Simulation summary

Calculations on a Cd-for-Al substitution in ScAgCuAl (space group F-43m) (site fraction 1/8) with r2SCAN yield an electronic density of states near the Fermi level (within about 0.4 eV) of 0.404 states/eV per atom. Calculations on a (010)-oriented surface of TaSn2 (space group Fddd) (7.3 Å thick film) with PBEsol yield a surface formation energy of 1.44 J m-2. Calculations on a (010)-oriented surface of In2MnNiO6 (space group P21/c) (5.3 Å thick film) with r2SCAN+rVV10 yield a surface formation energy of 1.75 J m-2. Calculations on a (100)-oriented surface of NaAgIn2Te4 (space group I-42m) (9.6 Å thick film) with PBEsol yield a surface formation energy of 0.51 J m-2. With r2SCAN, we obtain for a neutral Ti-on-Zr antisite defect in a sheet of ZrTiI4 (simulation box of 36 atoms) a thickness excluding van der Waals radii of 4.244 Å, an avg. 1NN radial relaxation around the defect (+ outward, − inward) of -0.058 Å and a greatest distance moved by any host atom of 0.101 Å. With PBEsol0, we obtain for a neutral Al-on-P antisite defect (next to 1 Al and 3 In) in In2Al5P3Sb4 (space group Cm) (simulation box of 42 atoms) (remark: doubtful: the moment doesn't fit the electron count, so bands are partly filled on this k-mesh) a computed HOMO-LUMO gap of 0.000 eV, a total spin magnetic moment of the cell of 1 μB and a maximum local spin moment of 0.103 μB. Calculations on a (010)-oriented surface of SrCa4O5 (space group C2/m) (3.4 Å thick film) with HSE06 yield a computed band gap Eg of 3.35 eV. With PET-OMAD-S (machine-learned potential), we obtain for a (0001)-oriented surface of Ta4Nb3 (space group R-3m) (19.8 Å thick film) a surface formation energy of 2.64 J m-2. With WC, we obtain for a (10-10)-oriented surface of WCo4Al (space group P-3m1) (4.0 Å thick film) a workfunction of 4.24 eV. Calculations on HfTaNbC3 (space group P3m1) with HSE06 yield an electronic density of states near the Fermi level (within about 0.4 eV) of 0.327 states/eV per atom. Calculations on a neutral Ga vacancy (site 6 of 6) in Ga6PAs2Sb3 (space group P1) (24-atom cell, from the pure elements) with PET-OMAD-S (machine-learned potential) yield a formation energy E_f of 2.31 eV. With PBEsol, we obtain for a (001)-oriented surface of La5Ga2 (space group C2/c) (4.3 Å thick film) an electronic density of states near the Fermi level (within about 0.2 eV) of 1.403 states/eV per atom. Calculations on a (11-20)-oriented surface of RuNiCu2 (space group R3m) (3.9 Å thick film) with HSE03 yield a spin polarisation near the Fermi level of -14.24 % and a maximum local spin moment of 1.539 μB. With r2SCAN, we obtain for the neutral S vacancy (next to 2 In and 2 Sc) in ScIn2S4 (space group Imma) (28-atom cell, μi = μi(pure element)) a formation energy E_f of 1.94 eV. Calculations on a Hf-for-Ti substitution (next to 3 C) in Ti5Al2C2N (space group R-3m) (site fraction 1/20) with PBEsol yield a substitution energy E_sub of 0.34 eV. Calculations on an O-for-Br substitution in Cs2PtCl2Br2 (space group Pmm2) (site fraction 1/8) with r2SCAN yield a total spin magnetic moment of the cell of 1 μB and a maximum local spin moment of 0.540 μB.